Calculated properties

* Pd8PtGe2 (space group C2/m): DFT-r2SCAN interband ε_2 averaged over 800–2500 nm 52
* Lu5Ir2 (space group C2/c, no. 15): DFT-r2SCAN interband ε_2 averaged over 800–2500 nm 37
* La2Ga3Ge2 (space group C2/m, no. 12): DFT-r2SCAN interband ε_2 averaged over 800–2500 nm 27
* ThCr2Si2-type SrCo2Si2: DFT-r2SCAN interband ε_2 averaged over 800–2500 nm 21